Computed values

Pt3Cd4 (C2/m); PET-OMat-S (machine-learned potential); lowest zone-centre optic mode frequency (negative when imaginary): 43.03 cm⁻¹
AgCoO2 (R-3m); r2SCAN; calculated band-gap energy: 0.68 eV
ordered W0.5Mo0.5Te2 (Pmma), uniaxial [001] strain of -0.5%; rVV10; lowest zone-centre optic mode frequency (negative when imaginary): 21.74 cm⁻¹
MgZn5S6 (P3m1), on the lattice of CdZn5S6; PBEsol; calculated lowest direct bandgap: 2.082 eV
Mg2Zn3S4Se (R3m); PBEsol; calculated density: 3.550 g/cm³; average nearest-neighbour interatomic distance: 2.368 Å; cell parameter a: 3.905 Å; lattice parameter c: 48.02 Å; mean Mg-site bond distance (CN = 4): 2.423 Å
ordered WSe0.5Te1.5 (P3m1), +3.6% (0001) biaxial strain, out-of-plane dimension fixed; rVV10 (remark: without LO-TO splitting); ω_max(Γ): 245 cm⁻¹
Mg2Cd2S3Se (Cmmm), +1% biaxial strain in the (010) plane; HSE03; calculated lowest direct bandgap: 0.785 eV
ZrNiGe2Si2 (C2); WC; calculated band-gap energy: 0.00 eV
VNb2N3 (P-3m1); PBE; calculated band-gap energy: 0.00 eV
SnSi2 (Cm); GFN1-xTB (tight binding); cell volume per atom: 24.7 Å³/atom
MgLi2 (Fd-3m), -1% biaxial strain in the (001) plane; SevenNet-0 (machine-learned potential) (remark: without LO-TO splitting); ω_max(Γ): 472 cm⁻¹
NaCuO (P4/mmm); PBE; GH: 33.96 GPa; E_Hill: 85.27 GPa; highest phonon frequency at q = 0 for the cell used in the calculation: 737.7 cm⁻¹; Hill-averaged Poisson ratio: 0.256; polycrystalline longitudinal sound velocity: 5.180 km/s; transverse wave speed cT in a polycrystalline solid: 2.968 km/s
Cd3In (Pm-3m); SevenNet-0 (machine-learned potential) (remark: without LO-TO splitting); ω_max(Γ): 71 cm⁻¹
Pd3Ag3Sn2 (Pmm2); PBE; cell parameter a: 4.736 Å; length of lattice vector b: 5.927 Å; lattice parameter c: 5.054 Å; calculated density: 10.30 g/cm³; average nearest-neighbour interatomic distance: 2.850 Å; smallest first-neighbour distance of silver: 2.836 Å
Ba3YFeO6 (R-3c); PBE+U; cell volume per atom: 16.6 Å³/atom
AlB2-type NbB2 (P6/mmm), at 10 GPa; rSCAN; density of electronic states g(E) within roughly 0.2 eV on either side of the Fermi level: 0.314 states/eV per atom; average vF: 8.832 10⁵ m/s